amorphous InGaZnO4 quenched at 270 K/ps, O atom (bonded to 1 In, 1 Ga and 2 Zn; to 1 Ga and 2 Zn without the defect; 2.69 Å from the defect) at interstitial H (charge -1; as H on metal; nearest metals Zn at 1.6 Å, In at 1.9 Å, Zn at 2.9 Å, In at 3.1 Å and Ga at 3.2 Å) by DFT (r2SCAN) (remark: such values missed their lab check; a learned potential made the glass; usually not the lowest form at this charge) => C_Q(¹⁷O) -4.29 MHz, electric-field-gradient (EFG) asymmetry η 0.84